Calculated properties

Within PBEsol, SnGeSi4 (Imm2) (at 1 GPa) is found to have a V/N of 22 Å^3/atom.
Within HSE06, Ti4AsSiN2 (P-6m2) (remark: without LO-TO splitting) is found to have a highest phonon wavenumber at q = 0 (without LO–TO splitting) of 580 cm⁻¹.
cubic FeIr7 (Fm-3m) (10 GPa) was studied in BEEF-vdW (remark: not the ground state), where its electron spin polarization in an energy window around EF equals 17.40 % and its largest atomic spin magnetic moment equals 3.016 μ_B.
TiRh2In (Fm-3m) (on the lattice of MgRh2In) was studied in MACE-MPA-0 (machine-learned potential), where its minimum optical phonon frequency ω_min at the Γ point (imaginary modes negative) equals 139.1 cm⁻¹.
orthorhombic Zr2AgAl (Pmmm) was studied in SCAN, where its average DOS within approximately ±0.2 eV of the Fermi level equals 0.729 states/eV per atom and its average Fermi velocity equals 4.567 10⁵ m/s.
Within PET-OMat-S (machine-learned potential), monoclinic Na2Te5 (C2/m) is found to have a V/N of 34 Å^3/atom.
Within PBEsol, tetragonal CaAg2Se4 (I41/a) is found to have a minimum optical phonon frequency ω_min at the Γ point (imaginary modes negative) of 44.22 cm⁻¹.
tetragonal Ba2TiS2Se2 (I4/mmm) was studied in LDA, where its theoretical band-gap energy equals 0.0 eV.
In experiments on unstrained SiC (4H, P63mc), the band gap is 3.2 eV (300 K). 4H-SiC ((11-20) in-plane biaxial strain of -1%) was studied in HSE06, where its theoretical band-gap energy equals 3.1 eV.
trigonal GePb5C2 (P3m1) was studied in PBEsol (remark: without LO-TO splitting), where its highest phonon wavenumber at q = 0 (without LO–TO splitting) equals 678 cm⁻¹.
Within PBEsol, tetragonal TiW2 (I4/mmm) is found to have a ΔHf of -0.1 eV atom⁻¹.
Within r2SCAN+rVV10, AlB2-type ZrB2 is found to have a theoretical band-gap energy of 0.0 eV.